Simulation summary

Within r2SCAN meta-GGA, CoCuInSb (P2/m) (-0.8% uniaxial strain along [010]) is found to have a volume per atom of 18 A^3/atom. ordered BaS0.25Se0.75 (Cmmm) was studied in DFT (PBEsol), where its polycrystalline transverse sound velocity equals 2.176 km s⁻¹ and its elastic Debye temperature θD equals 221.8 K. Within PET-OMat-S (machine-learned potential), MnPdN2 (I-42d) is found to have a lowest optical-branch frequency at the BZ center (negative for an imaginary mode) of 44.44 cm^-1. Within r2SCAN meta-GGA, TlYbF3 (Pm-3m) (remark: 4f levels left out) is found to have a directionally averaged hole effective mass (harmonic mean) of 1.149 m_0 and a median of the energy distribution of optical transitions of 8.445 eV. ordered Ti0.25Zr0.75S0.25Se1.75 (P3m1) was studied in rev-vdW-DF2 (remark: doubtful: it includes the strain energy of another functional's geometry), where its formation energy per atom equals -1.3 eV per atom. Ba2CuAg3O4 (C2/m) ((001) biaxial strain, ε = +2.4%) was studied in r2SCAN meta-GGA, where its unit cell dimension a equals 12.20 Å, its unit cell dimension b equals 6.070 Å, its lattice parameter c equals 5.705 Å, its ρ_calc equals 6.530 g/cm^3, its average distance from each atom to its closest neighbor equals 2.111 Å and its distance from barium to the closest atom in its first coordination shell equals 2.588 Å. CuZnAs (P6_3mc) ((11-20) biaxial strain, ε = -1.5%) was studied in DFT-LDA, where its DOS near EF (about ±0.2 eV) equals 0.061 states/eV per atom. Within r²SCAN+D3(BJ), C13H10N4Te5 (C2) ((010) biaxial strain, ε = -0.75%) (remark: doubtful) is found to have a me* of 3.32 m_0.